Calculated properties

With HSE06, we obtain for the Ni<sub>Cu</sub> defect (next to 1 Co, 1 Cu and 6 Sn) in Sn<sub>6</sub>Cu<sub>3</sub>Au<sub>2</sub>Co (space group P3m1, #156) (1 out of 9) (remark: doubtful: it includes the strain energy of another functional's geometry) an energy of substitution of -0.46 eV. Calculations on NbPtCu3Ni (space group R3m) with r²SCAN yield a V/N of 12.7 Å³/atom.